crystal & symmetry & functional & electron effective mass mn* (density of states) [mₑ] & conduction band effective density of states Nc at room temperature [cm^-3] & energy separation to the next conduction band [eV] & hole effective mass [mₑ] & valence-band density-of-states effective mass [mₑ] & VB effective density of states at room temperature [cm^-3] \\
\hline
AgBSe2 & P-1, #2 & r2SCAN+rVV10 & 1.1 & 2.8e+19 & 0.73 & 0.97 & 2.2 & 8.3e+19 \\
C12H12N2O3S & P-1, #2 & r2SCAN+rVV10 & 14 & 1.3e+21 & 0.00 & 6.9 & 5.6 & 3.4e+20 \\
Sr5SiSb2 & Pnma, #62 & r2SCAN+rVV10 & 0.92 & 2.2e+19 & 0.03 & 1.5 & 2.3 & 8.8e+19 \\
BaTi2TeO8 & C2/m, #12 & r²SCAN & 11 & 8.8e+20 & 1.00 & 2.5 & 4.5 & 2.4e+20 \\
ThOBr & R-3m & r2SCAN+rVV10 & 7.6 & 5.3e+20 & 0.11 & 2.6 & 11 & 8.7e+20 \\
RbNbSi3O9 & P-6c2, #188 & r²SCAN & 12 & 1.1e+21 & 0.00 & 2.5 & 6.4 & 4e+20 \\
K2Al2Sb2O7 & P-3m1 & r²SCAN & 1.1 & 3.1e+19 & 1.35 & 3.2 & 7.1 & 4.8e+20 \\
K2NaSmCl6 & P2_1/c, #14 & r2SCAN+rVV10 & 11 & 9.3e+20 & 0.00 & 11 & 11 & 9.2e+20 \\